La2IrTe (R-3m) by r²SCAN → density ρ 8.17 g/cm³, decomposition energy (negative if stable) 19 meV atom⁻¹, atomisation energy per atom 5.64 eV per atom, Fermi-level density of states 0.65 per eV per atom
KTa2RuTe3 (Pm) by vdW-DF3-opt2 → density ρ 7.91 g/cm³, decomposition energy (negative if stable) 51 meV atom⁻¹, Fermi-level density of states 0.53 per eV per atom
Ta3V5O20 (P4) by r2SCAN+U → density ρ 5.22 g/cm³, decomposition energy (negative if stable) 35 meV atom⁻¹
hexagonal MgMo2CN2 (P6_3/mmc) by GGA-PBEsol → density ρ 7.26 g/cm³, decomposition energy (negative if stable) 7 meV atom⁻¹, Fermi-level density of states 0.12 per eV per atom